Calculated properties

a-SiOₓ (x = 1.75, Si40O70 model), reaction Si-Si + NH3 → Si-NH2 + H-Si of one molecule with one Si-Si bond, bond length 2.3 Å (site chosen for a low product energy), attacked Si bonded to 3 O and 1 Si, leaving Si bonded to 3 O and 1 Si, angles to the bond 110°, 110° and 111° by r²SCAN+rVV10 (remark: barely checked against measurements; the glass is a bond-switching model; other bonds change too; probably about 0.2 eV too low, to judge by coupled cluster on molecules) => barrier height ΔE‡ relative to the infinitely separated molecule and glass 2.16 eV, barrier to reaction from the molecule's energetically most favourable state beside the bond 2.27 eV
amorphous oxide of In and Ga in the atomic ratio 1:2, O atom (neighbours Ga at 1.84 Å (which has 3 O), Ga at 1.85 Å (4 O), In at 2.21 Å (6 O); 2.74 Å from the defect) at an O vacancy (charge +1; the missing O was bonded to 1 In and 2 Ga; nearest metals Ga at 1.6 Å, In at 1.8 Å, Ga at 2.6 Å, Ga at 3.3 Å and In at 3.4 Å) by HSE06 on r²SCAN geometries (remark: a learned potential made the glass; this form is never the stable one in HSE06) => integrated s spin density within the atom's PAW sphere 0.004 electrons, p spin population ρ_p inside the atom's PAW sphere 0.055 electrons
inward diffusion of H at the Al-terminated θ-CuAl2(001) surface, the most weakly bound atom of an adsorbed layer of 9.6 H atoms/nm² (7 per cell), with the others left on the surface, from its most stable site up to 2.15 Å deep to that 2.15 to 5 Å deep by r²SCAN+rVV10 on rescaled rev-vdW-DF2 geometries (remark: not checked against measurements; a lower minimum on the outer side makes the barrier from there higher; the saddle leads to a state with another adatom moved; not the effective barrier, as the route passes a lower minimum that would trap the atom) => E_TS − E_IS without zero-point energy 0.63 eV
Cu [Fm-3m], cleavage through a sheet of Sn on Cu sites in the (111) plane, 18.09 Sn per nm² or 1 per primitive cell of the plane, neutral cell, cut between atomic planes 2.06 Å apart by PBEsol on rescaled r²SCAN geometries (remark: not checked against measurements) => ideal work of separation to form two relaxed surfaces 1.486 J m⁻²
adsorbate-free hexagonal-phase La2O3(0001), ordered monolayer of the carboxylic acid C11H5F17O2 (R-COOH → RCOO* + H*, R = 1H,1H,2H,2H-perfluorodecyl, H* on a surface anion), coverage 2.49 molecules nm⁻², 1 per surface cell by optB88-vdW on rev-vdW-DF2 geometries (remark: not checked against measurements; includes a rearrangement of the surface) => ΔE_rxn per molecule (vs uncoated surface + gas, negative if favourable) -3.12 eV
hydrolytic Si–N scission mediated by aqueous NH3 in a Si(NH2)(OH)2-N(SiH3)2 cluster representing silicon nitride, plus 3 explicit H2O, etchant conc. 1 M, proceeding associatively by ωB97M-V/SMD//B3LYP-D4 (remark: this method missed its lab check; the change with temperature is unreliable; ωB97M-V's Si-N barriers are far below those from measured etch rates) => maximum Gibbs energy rise from the reactants or any minimum to a later transition state at 80 °C 81.7 kJ mol⁻¹, log10 of the pseudo-first-order Eyring rate constant per bond in s⁻¹ at 80 °C and 1 mol/L etchant 0.8
HfZrO4 (hafnium zirconate) [Pc], interstitial nitrogen atom, spin state with total moment 0 μB for defect charge -1 and 1 μB for defect charge -2 by HSE06 (remark: one charge is never the lowest (negative U); the carrier changes its orbital on the way; the host also self-traps holes; such barriers missed their lab check, and real ones can be far lower) => E_b,p (classical, CC diagram, q = -2 before capture) 0.28 eV
substitutional defect Ag_Mo in an unsupported 2H-MoTe2 sheet one monolayer thick by r²SCAN+rVV10 (remark: such values missed their lab check) => ε(-2/-1) − E_v 1.49 eV, E_c − ε(-2/-1) -0.32 eV, defect level ε(-1/-2) with respect to the vacuum level -3.59 eV
B1 magnesium monoxide, defect pair of fluorine at the oxygen position and scandium at the magnesium position, charge +1, spin 1/2, about C2v symmetry, nucleus: Mg with 6 O at 2.10 to 2.13 Å, 2.97 Å from the atom with the most spin, mean of 2 alike by DD-PBE0 on HSE06 geometries => ²⁵Mg nuclear quadrupole coupling constant 1.21 MHz, spin density integrated over the atom's Voronoi cell 0.008 electrons
Co diffusion along the coincidence interface of Cu(111) with two sheets of 2H-MoS2, near-coincidence 19:12 cell, rotated through 6.6°, MoS2 layer under -0.2% and -0.2% in-plane strain by RPBE+D4 (remark: the same calculation in r2SCAN missed its lab check; an idealized interface) => ΔE_sub of Co relative to the most stable Co state there 0.00 eV, excess energy of the Co_Cu–V_Cu defect complex over the most favorable Co state there 0.78 eV, interstitial or interstitialcy Co defect energy, with the most stable Co state there as zero 0.17 eV
α-cristobalite SiO2(101) with 4.9 single silanols per nm², band of the O-H stretch of hydrogen-bonded OH bonded to Hf and Si (one mode per cell) at the reacting site before the step O-HfCl3* + glycol → O-HfCl2(OCH2CH2OH)* + HCl (earlier: HfCl4 binds at O-H and loses Cl as HCl), 1.6 nm² cell by r²SCAN+rVV10 (remark: such values missed their lab check in r2SCAN+rVV10) => harmonic vibrational frequency 3537 1/cm, harmonic frequency ω of the deuterated analog (D for H) 2576 1/cm
trigonal intermetallic Ni2Al3 [P-3m1], osmium at the aluminum position, most favorable crystallographically distinct site by optB86b-vdW on r²SCAN geometries (remark: not checked against measurements) => solution energy of Os relative to bulk Os and bulk Al 2.38 eV
O vacancy near the interface of SiO2 on Si3N4 (model 2), 5.4 Å deep in the a-SiO2 layer measured from interface 1, bonded to 2 Si by HISS (remark: one site in one model; shallow levels aren't counted; its rebonding leaves an atom further out short of a bond) => most stable defect charge state with the Fermi energy at the amorphous Si3N4 valence-band edge 2 e, stable charge state with the Fermi level at the conduction band minimum of a-Si3N4 0.00 e
AlN(0001), with three F for every four top Al atoms, surface Al atom (bonded to 3 N; 2.1 Å below the adsorbate-free surface's top heavy atom) beside reacted InMe3 (split into C2H6In (on Al and F) and CH3 (on Al)), coverage 1.00 per nm² by r²SCAN on r²SCAN+rVV10 geometries (remark: the slab has an unscreened polarization field; other products may be lower) => ground-state Bader charge of Al 2.37 e, QTAIM charge of Al in the presence of the core hole, including the hole's charge 2.58 e
H-Si(110) surface with each top Si atom singly terminated, etch step (*Si)Si(OH)3 + H2O(g) + H2O(g) → *SiH + H2O(g) + Si(OH)4(g) (H2O breaking the last Si-Si back bond, with a second H2O as the proton's relay; once the site has reacted with 2 H2O), 1.25 nm² surface cell by r²SCAN+rVV10 (remark: its k-points omit Γ, so the gap may be too wide; may include the relief of strain in an etched pit) => calculated thin-slab band gap including surface states after the reaction step and removal of any gaseous product 2.12 eV
hydroxylated monoclinic HfO2(-111) surface with terminal and bridging OH densities of 2.3 and 2.3 nm⁻², respectively, reaction O-H* + Cu(acac)2 → O-Cu(acac)* + Hacac (first ligand exchange), 1.31 nm² surface cell by ωB97M-V//r²SCAN+rVV10 (remark: r2SCAN+rVV10 missed its lab check on barriers; a higher saddle may lie on the way; a lower path may exist; crowded by its periodic images) => barrier height referenced to the adsorbed state 1.23 eV, E_TS − E(separated reactants) -1.40 eV, E_b,rev referenced to the adsorbed products 0.10 eV
monoclinic ZrO2 [P21/c], Ag on Zr's site, charge -2, spin 1/2, about C1 symmetry, nucleus: O with 3 Zr at 2.09 to 2.22 Å and 1 Ag at 2.12 Å, 2.12 Å from the atom with the most spin by PBEsol on HSE06 geometries => a_iso(¹⁷O) -34.9 MHz, axial component of the ¹⁷O hyperfine tensor, (A∥ − A_iso)/2 -14.2 MHz, ¹⁷O NQCC -1.95 MHz, spin density integrated over the atom's Voronoi cell 0.089 electrons
clean (0001) surface of ruthenium, band of the symmetric Ru-O stretch of O bonded to three Ru (one mode per cell) at the reacting site after the step OMe* → O* + CH3* (earlier: OMe is adsorbed alone), cell area 1.0 nm² by PBEsol (remark: the product may have lower forms) => average length of the bonds undergoing the stretching vibration 1.983 Å
the reactant complex of the gas-phase protolysis Hf(NH2)3Cl + NH3 → Hf(NH2)4 + HCl, singlet by ωB97X-D3(BJ) => distance between the H and Cl atoms that become bonded in the reaction 3.10 Å, Mayer bond order (MBO) of the H–Cl bond created during the reaction 0.00
amorphous oxide of Ga and Zn in the atomic ratio 1:5, Zn atom (bonded to 4 O at 1.91 to 2.10 Å), no defects, quench #6 by r²SCAN with semicore states (remark: such values missed their lab check; a learned potential made the glass) => QCC C_Q for Zn-67 20.0 MHz
a-InGaZnO (In:Ga:Zn = 1:4:1), Ga atom (bonded to 6 O; 3.47 Å from the defect) at interstitial H (charge +1; as a hydroxyl; nearest metals Ga at 2.3 Å, In at 2.8 Å, Ga at 3.0 Å, Zn at 3.1 Å and Ga at 3.2 Å) by r2SCAN (remark: such values missed their lab check; a learned potential made the glass; includes a lasting rearrangement of the glass; the sign means little, as η is near 1) => ⁷¹Ga C_Q -17.7 MHz, electric field gradient asymmetry parameter 0.92
the aqueous cleavage of the Si-C bond of SiF3-CH2Si(OH)3 (a cluster model of SiC or SiCO) by F⁻, 3 further explicit waters, etchant at 1 mol/L, associative path by ωB97M-V/SMD//B3LYP-D4 (remark: this method missed its lab check) => gas-phase electronic contribution to the activation free energy at 25 °C 168.3 kJ mol⁻¹, implicit solvation term in ΔG‡ (25 °C) -35.4 kJ mol⁻¹, zero-point correction to the Gibbs free energy barrier at 25 °C -12.5 kJ mol⁻¹, thermal enthalpy part of the Gibbs energy barrier at 25 °C -2.0 kJ mol⁻¹, entropy term (-TΔS) of the free energy barrier at 25 °C 3.1 kJ mol⁻¹
CuAu-I ordered InGaAs2, zirconium at the gallium position, ordered alloy, lowest-energy configuration for each charge state by r2SCAN (remark: not checked against measurements) => P_min (q = +1, E_F at VBM), lowest principal value of the elastic dipole tensor P_ij (P > 0 for expansion) 3.0 eV, intermediate principal value of the elastic dipole tensor (positive = expansive) for charge state +1, Fermi level at the VBM 7.2 eV, largest principal value of the elastic dipole tensor in charge state +1 with the Fermi level at the VBM (positive for lattice expansion) 7.2 eV
O2 adsorbed on bare zinc-blende ZnS(110), coverage 0.82 per nm², intact by r²SCAN+rVV10 (remark: this method missed its lab check) => adsorption energy, defined as E(adsorbate/surface) − E(surface) − E(free adsorbate) -0.20 eV
amorphous Ir45Ta55 with one Ta atom replaced by P, mean across local environments, one per site by r2SCAN (remark: not checked against measurements; a learned potential made the glass; only 1 site gave a value; sites were chosen for an easy hop of the host's atom) => E_bind to an adjacent Ta vacancy (> 0 for attraction) -0.59 eV
COOH* on Ir(111) at an acac precoverage of 1.9 nm⁻², 1.61 nm² cell, acac: acetylacetonate by RPBE//rev-vdW-DF2 (remark: the same calculation in rev-vdW-DF2 missed its lab check on clean surfaces; the clean surface's cell may differ in width) => change in adsorption energy relative to the clean surface (positive = weaker binding) -0.11 eV
free-standing Hf0.5Zr0.5O2 slab (parent phase: monoclinic P21/c, orientation: (001), cation layers: 6), Hf and Zr in alternate planes, 2×1 cell, bare, doped with 1 La for Hf and 1 F for O per 53 Å² cell, dopants in the middle layers by r²SCAN+rVV10 (remark: not checked against measurements; the k-mesh can miss a band edge) => I_P at the higher-vacuum-level face (pre-doping) 7.79 eV, ionization energy of the face with the lower pre-doping vacuum level 7.35 eV, electron affinity at the face with the higher vacuum level before doping 3.80 eV, electron affinity at the face with the lower pre-doping vacuum level 3.36 eV, calculated E_g (counting any surface states) 3.99 eV
hexagonal gallium mononitride, defect pair of manganese at the gallium position and scandium at the gallium position, charge 0, spin 2, about Cs symmetry, nucleus: Ga with 4 N at 1.94 to 1.95 Å, 3.13 Å from the atom with the most spin, mean of 2 alike by HSE06 (remark: the isotropic part lacks core polarization) => isotropic hyperfine parameter a(⁶⁹Ga) 14.3 MHz, b(⁶⁹Ga) (axial hf term, A∥ = a + 2b) 0.90 MHz
C_Se–V_Se complex with the vacancy across the layer in free-standing monolayer 2H-MoSe2 by rev-vdW-DF2 (remark: not checked against measurements) => binding energy (energy cost of separating the pair) for neutral defects 1.17 eV
an O vacancy near the interface of Al2O3 on Si(001), 2.3 Å into the amorphous Al2O3 from interface 2, the lower (001) face of Si against Al2O3, at a site bonded to 3 Al by HISS (remark: one site in one model; includes a wider rearrangement of the stack; not converged with the cell's size; a lower structure may be missing; the same calculation in HSE06 missed its lab check) => Hubbard U of the defect level, U_eff, with q = +1 as the middle charge state 0.56 eV
C ingress at the Al-terminated (100) face of NiAl, carbon coverage 1.5 nm⁻², from the most favorable site on the surface to the most favorable one at most 2.15 Å beneath it by r²SCAN+rVV10 on rescaled rev-vdW-DF2 geometries (remark: not checked against measurements; the saddle leads to a state with a displaced host atom) => overall energy barrier without zero-point correction 2.49 eV
corundum-type gallia, interstitial manganese atom by r²SCAN with HSE06 band edges (remark: a lower state may be missing; a further charge may be stable) => maximum stable charge state 4 e, lowest stable defect charge state 0.00 e